Calculated properties

[transition-state theory on r²SCAN+rVV10 (no better than guessing on published processes)] bare Ru(0001) versus amorphous Si3N4 with 4.3 NH2 and 4.3 NH per nm², initial uptake of bis(ethylcyclopentadienyl)ruthenium after the inhibitor butanoic acid (100 Pa; a layer with a one-molecule gap in each cell wherever it stays), precursor pressure at the surface 10 Pa (remark: this method missed its lab check on sticking probabilities; first steps on ideal surfaces, not a film's selectivity; one patch of a glass that a learned potential made; the slab has a lower form; this approach missed its lab check on selectivity; uptake on Ru(0001) is rough; uptake on Si3N4 may be too high): decadic logarithm of the uptake rate ratio r(Ru(0001))/r(Si3N4) at 150 °C = 22.2, decadic logarithm of the uptake rate ratio r(Ru(0001))/r(Si3N4) at 250 °C = 17.9